Computed values

r²SCAN predicts that interstitial B at the Si core of the 90° Shockley partial in SiC (space group F-43m) (Burgers vector 1/6⟨112⟩, line along ⟨110⟩, glide plane (111), core structure: glide set, with the double-period reconstruction, one defect per 12.3 Å of line) (remark: not checked against measurements) has a charge transition level ε(+1/0) at the dislocation core, relative to the bulk VBM of 1.47 eV, a charge transition level ε(0/-1) at the dislocation core, relative to the bulk VBM of 1.58 eV, a Fermi level above the bulk VBM at which the defect in the bulk changes between charge states +3 and +2 of 0.91 eV and a Fermi level above the bulk VBM at which the defect in the bulk changes between charge states +2 and +1 of 1.19 eV. r²SCAN gives Nb on Si's site at the 30° Shockley partial in Si (space group Fd-3m) (Burgers vector 1/6⟨112⟩, line along ⟨110⟩, glide plane (111), core structure: glide set, with its core atoms paired along the line, one defect per 15.4 Å of line) (remark: not checked against measurements) a charge transition level ε(+1/0) at the dislocation core, relative to the bulk VBM of 0.31 eV, a Fermi level above the bulk VBM at which the defect in the bulk changes between charge states +1 and 0 of 0.21 eV and a Fermi level above the bulk VBM at which the defect in the bulk changes between charge states 0 and -1 of 0.39 eV. r²SCAN predicts that Sb on As's site at the As core of the 90° Shockley partial in GaAs (space group F-43m) (Burgers vector 1/6⟨112⟩, line along ⟨110⟩, glide plane (111), core structure: glide set, with the double-period reconstruction, one defect per 16.0 Å of line) (remark: not checked against measurements) has a charge transition level ε(0/-2) at the dislocation core, relative to the bulk VBM of 0.68 eV and a charge transition level ε(-2/-3) at the dislocation core, relative to the bulk VBM of 0.72 eV.